Bi3SbSi2O10 in #1 / GGA-PBEsol / direction-averaged optical dielectric constant: 4.974 / orientationally averaged refractive index in the long-wavelength limit: 2.230
ordered Ba0.25Sr0.5Ca0.25Se0.25S0.75 in #6 / r2SCAN meta-GGA / direction-averaged optical dielectric constant: 4.514 / orientationally averaged refractive index in the long-wavelength limit: 2.125
CsPdBr3 (cesium palladium bromide) in #12, +1.5% biaxial strain in the (100) plane / GGA-PBEsol (remark: doubtful) / direction-averaged optical dielectric constant: 3.939 / orientationally averaged refractive index in the long-wavelength limit: 1.985
SrPdO3 (strontium palladium oxide) in #12, +2% biaxial strain in the (010) plane, other dimensions held / SOGGA11 / direction-averaged optical dielectric constant: 5.253 / orientationally averaged refractive index in the long-wavelength limit: 2.292
ordered PbS0.2Te0.8 in #12 / GGA-PBEsol (remark: doubtful) / direction-averaged optical dielectric constant: 27.90 / mean phonon thermal conductivity κph at a temperature of 300 K: 1.117 W/m-K / κl,avg (300 K, no isotope scattering): 1.119 W/m-K / orientationally averaged refractive index in the long-wavelength limit: 5.282
YTeBr in #129 / GGA-PBEsol (remark: doubtful) / direction-averaged optical dielectric constant: 10.72 / mean phonon thermal conductivity κph at a temperature of 300 K: 2.256 W/m-K / lattice thermal conductivity perpendicular to the c axis at 300 K: 2.483 W/m-K / κl,avg (300 K, no isotope scattering): 2.268 W/m-K / orientationally averaged refractive index in the long-wavelength limit: 3.273
ordered ZnAl1.5In0.5O4 in #166 / r2SCAN meta-GGA / direction-averaged optical dielectric constant: 3.486 / orientationally averaged refractive index in the long-wavelength limit: 1.867 / Δn (ne − no): 0.079
CaBi2SnO6 in R3, +1% uniaxial strain along [11-20] / r2SCAN+D3(BJ)-ATM / direction-averaged optical dielectric constant: 4.733 / orientationally averaged refractive index in the long-wavelength limit: 2.176
ordered Cd0.8Hg0.2S in #119 / GGA-PBEsol (remark: doubtful) / direction-averaged optical dielectric constant: 7.369 / mean phonon thermal conductivity κph at a temperature of 300 K: 3.105 W/m-K / lattice thermal conductivity perpendicular to the c axis at 300 K: 3.665 W/m-K / κl,avg (300 K, no isotope scattering): 3.182 W/m-K / orientationally averaged refractive index in the long-wavelength limit: 2.715
rock-salt silver chloride in #225 / r2SCAN meta-GGA / direction-averaged optical dielectric constant: 4.524 / orientationally averaged refractive index in the long-wavelength limit: 2.127 / Δn (ne − no): 0.000; vs experimental value: electronic permittivity 4 (square of refractive index), refractive index 1.98 (face centered cubic, at 10000 nm)
ordered ZnS0.6Te0.4 in #5 / GGA-PBEsol / direction-averaged optical dielectric constant: 7.462 / orientationally averaged refractive index in the long-wavelength limit: 2.732
SrH4O2BrCl in #8 / DFT-LDA / direction-averaged optical dielectric constant: 2.698 / orientationally averaged refractive index in the long-wavelength limit: 1.643